Within DFT-r2SCAN, Ag2ScF5 [Immm, orthorhombic] (at 1.5 GPa) is found to have a unit-cell edge length a of 4.014 angstrom, a unit-cell parameter b of 5.599 angstrom, a c lattice constant of 10.00 angstrom, a mass density of 5.254 g/cc, a mean distance to the closest neighbouring atom of 2.110 angstrom and a shortest F–X distance (X in the first shell) of 2.000 angstrom. Within DFT-r2SCAN, TaNbCuAl3 [R3m, rhombohedral] (ε_[1-100] = +2%, uniaxial) is found to have a unit-cell edge length a of 5.188 angstrom, a c lattice constant of 11.85 angstrom, a mass density of 7.637 g/cc, a mean distance to the closest neighbouring atom of 2.605 angstrom, a shortest Ta–X distance (X in the first shell) of 2.874 angstrom and a longest Ta–X distance (X = first-shell neighbor) of 3.204 angstrom. Within DFT-r2SCAN, Cd2HgZnTe4 [R3m, rhombohedral] is found to have a unit-cell edge length a of 4.555 angstrom, a c lattice constant of 44.87 angstrom, a mass density of 6.186 g/cc and a mean distance to the closest neighbouring atom of 2.769 angstrom. Within DFT-r2SCAN, PbSi3CGe3 [Pmm2, orthorhombic] (under biaxial strain of +2.4% in the (100) plane) is found to have a unit-cell edge length a of 3.853 angstrom, a unit-cell parameter b of 7.809 angstrom, a c lattice constant of 5.616 angstrom, a mass density of 5.123 g/cc, a mean distance to the closest neighbouring atom of 2.211 angstrom and a shortest C–X distance (X in the first shell) of 1.921 angstrom. Within DFT-r2SCAN, Ba2Rh2Ga [R-3m, rhombohedral] is found to have a unit-cell edge length a of 4.386 angstrom, a c lattice constant of 29.74 angstrom, a mass density of 5.532 g/cc and a mean distance to the closest neighbouring atom of 2.775 angstrom. calcite-type LuBO3 was studied in DFT-r2SCAN, where its unit-cell edge length a equals 4.928 angstrom, its c lattice constant equals 16.17 angstrom, its mass density equals 6.846 g/cc, its mean distance to the closest neighbouring atom equals 1.552 angstrom and its average distance between Lu and its 6 nearest neighbours equals 2.239 angstrom. In experiments on it, a = 4.915, c = 16.212 Å (calcite). In experiments on LuBO3 (phase not stated), the density is 6.9 g/cm³. Within DFT-HSE06, FrYSe2 [R-3m, rhombohedral] (ε_[11-20] = +0.8%, uniaxial) is found to have a unit-cell edge length a of 4.263 angstrom, a c lattice constant of 25.40 angstrom, a mass density of 5.825 g/cc, a mean distance to the closest neighbouring atom of 3.087 angstrom, a shortest Fr–X distance (X in the first shell) of 3.657 angstrom and a longest Fr–X distance (X = first-shell neighbor) of 3.659 angstrom. ScAl3N4 [Amm2] was studied in DFT-r2SCAN, where its unit-cell edge length a equals 3.174 angstrom, its unit-cell parameter b equals 6.389 angstrom, its c lattice constant equals 9.013 angstrom, its mass density equals 3.306 g/cc, its mean distance to the closest neighbouring atom equals 1.915 angstrom and its shortest Sc–X distance (X in the first shell) equals 2.023 angstrom. Ti6SeO5 [P-62m] (+1% biaxial strain in the (10-10) plane) was studied in DFT-r2SCAN, where its unit-cell edge length a equals 5.070 angstrom, its c lattice constant equals 5.895 angstrom, its mass density equals 5.601 g/cc, its mean distance to the closest neighbouring atom equals 2.202 angstrom, its shortest O–X distance (X in the first shell) equals 2.161 angstrom and its longest O–X distance (X = first-shell neighbor) equals 2.335 angstrom. Within DFT-HSE06, LiRuF6 [P312] (+2.4% biaxial strain in the (0001) plane) is found to have a unit-cell edge length a of 5.072 angstrom, a c lattice constant of 4.615 angstrom, a mass density of 3.585 g/cc, a mean distance to the closest neighbouring atom of 1.891 angstrom, a shortest Ru–X distance (X in the first shell) of 1.857 angstrom and a longest Ru–X distance (X = first-shell neighbor) of 1.857 angstrom. Within DFT-r2SCAN, SnSi2 [I41/amd, tetragonal] (under biaxial strain of +1.6% in the (110) plane) is found to have a unit-cell edge length a of 4.107 angstrom, a c lattice constant of 17.83 angstrom, a mass density of 3.864 g/cc, a mean distance to the closest neighbouring atom of 2.481 angstrom, a shortest Si–X distance (X in the first shell) of 2.425 angstrom and a longest Si–X distance (X = first-shell neighbor) of 2.593 angstrom. Sc2TeS [P63/mmc, hexagonal] (under biaxial strain of -1.2% in the (0001) plane) was studied in DFT-r2SCAN, where its unit-cell edge length a equals 3.806 angstrom, its c lattice constant equals 13.22 angstrom, its mass density equals 4.999 g/cc, its mean distance to the closest neighbouring atom equals 2.668 angstrom, its shortest Sc–X distance (X in the first shell) equals 2.575 angstrom and its longest Sc–X distance (X = first-shell neighbor) equals 2.575 angstrom. GeSi3 [P2/m, monoclinic] (under biaxial strain of -0.5% in the (010) plane) was studied in DFT-HSE06, where its unit-cell edge length a equals 6.359 angstrom, its unit-cell parameter b equals 3.883 angstrom, its c lattice constant equals 6.663 angstrom, its mass density equals 3.167 g/cc, its mean distance to the closest neighbouring atom equals 2.354 angstrom and its shortest Si–X distance (X in the first shell) equals 2.324 angstrom. Mg2STe [I-42d] was studied in DFT-r2SCAN, where its unit-cell edge length a equals 6.074 angstrom, its c lattice constant equals 12.01 angstrom, its mass density equals 3.123 g/cc, its mean distance to the closest neighbouring atom equals 2.553 angstrom and its average distance between Mg and its 4 nearest neighbours equals 2.629 angstrom. CsSbF6 [Fm-3m] was studied in DFT-HSE06, where its unit-cell edge length a equals 9.788 angstrom, its mass density equals 2.611 g/cc and its mean distance to the closest neighbouring atom equals 2.034 angstrom. L12 ScAl3 [Pm-3m] was studied in DFT-r2SCAN, where its unit-cell edge length a equals 4.086 angstrom, its mass density equals 3.064 g/cc, its mean distance to the closest neighbouring atom equals 2.889 angstrom and its average distance between Sc and its 12 nearest neighbours equals 2.889 angstrom. Experimentally, ScAl3 (Pm-3m) has a = 4.1 Å (Cu3Au type) and a density of 3.032 g/cm³ (X-ray density). Sn4Si3C [P3m1, trigonal] was studied in DFT-r2SCAN, where its unit-cell edge length a equals 4.078 angstrom, its c lattice constant equals 13.54 angstrom, its mass density equals 4.861 g/cc, its mean distance to the closest neighbouring atom equals 2.397 angstrom, its shortest C–X distance (X in the first shell) equals 2.217 angstrom and its longest C–X distance (X = first-shell neighbor) equals 2.431 angstrom. rutile-type CaCl2 was studied in DFT-r2SCAN, where its unit-cell edge length a equals 6.409 angstrom, its c lattice constant equals 4.171 angstrom, its mass density equals 2.151 g/cc and its mean distance to the closest neighbouring atom equals 2.745 angstrom. Measurements on CaCl2 (Pnnm) find a density of 2.15 g/cm³ (given as specific gravity). Within DFT-r2SCAN, Au2AgNiIn2 [C2, monoclinic] (under biaxial strain of +1% in the (010) plane) is found to have a unit-cell edge length a of 9.078 angstrom, a unit-cell parameter b of 5.260 angstrom, a c lattice constant of 5.375 angstrom, a mass density of 11.86 g/cc, a mean distance to the closest neighbouring atom of 2.648 angstrom and a shortest Au–X distance (X in the first shell) of 2.604 angstrom. Within DFT-r2SCAN, Pt6SiGe3 [C2/m, monoclinic] (ε_[100] = +1.6%, uniaxial) is found to have a unit-cell edge length a of 12.50 angstrom, a unit-cell parameter b of 3.351 angstrom, a c lattice constant of 7.596 angstrom, a mass density of 14.79 g/cc, a mean distance to the closest neighbouring atom of 2.550 angstrom and a shortest Ge–X distance (X in the first shell) of 2.550 angstrom. Within DFT-HSE06, Ga5AlP4As2 [P3m1, trigonal] (ε_[11-20] = -1%, uniaxial) is found to have a unit-cell edge length a of 3.911 angstrom, a c lattice constant of 19.52 angstrom, a mass density of 4.198 g/cc, a mean distance to the closest neighbouring atom of 2.345 angstrom, a shortest Al–X distance (X in the first shell) of 2.397 angstrom and a longest Al–X distance (X = first-shell neighbor) of 2.526 angstrom. Within DFT-r2SCAN, wakefieldite (YVO4) (at 3 GPa) is found to have a unit-cell edge length a of 7.074 angstrom, a c lattice constant of 6.267 angstrom, a mass density of 4.317 g/cc, a mean distance to the closest neighbouring atom of 1.801 angstrom, a shortest V–X distance (X in the first shell) of 1.706 angstrom and a longest V–X distance (X = first-shell neighbor) of 1.706 angstrom. Measurements on YVO4 (I41/amd) at ambient pressure find a density of 4.22 g/cm³ (298 K). Measurements on YVO4 (zircon, I41/amd) at ambient pressure find a = 7.12, c = 6.29 Å. Within DFT-HSE06, HgZn4SSe4 [R3m] is found to have a unit-cell edge length a of 4.049 angstrom, a c lattice constant of 49.99 angstrom, a mass density of 5.684 g/cc and a mean distance to the closest neighbouring atom of 2.453 angstrom. NaYAs2O7 [C2, monoclinic] (ε_[100] = +2%, uniaxial) was studied in DFT-r2SCAN, where its unit-cell edge length a equals 7.265 angstrom, its unit-cell parameter b equals 9.129 angstrom, its c lattice constant equals 4.930 angstrom, its mass density equals 3.880 g/cc, its mean distance to the closest neighbouring atom equals 1.787 angstrom and its longest As–X distance (X = first-shell neighbor) equals 1.766 angstrom.